Formula	System	Method	Remark	Result
an extra Ti atom in porous organosilicate glass (SiCOH) with two methyl groups to three Si	charge +1, mean over cells' lowest sites	DFT-r2SCAN	the glass is a bond-switching model	Bader charge of Ti 1.78 e; net spin moment 1 μB
bare anatase TiO2(101)	surface Ti atom (bonded to 5 O and H; 0.8 Å below the adsorbate-free surface's top heavy atom) beside intact adsorbed SiHMe3, coverage 0.86 per nm²	r2SCAN on r2SCAN+rVV10 geometries	-	Bader charge of Ti (ground state) 2.26 e; Bader charge of Ti (with the core hole, counting its charge) 2.06 e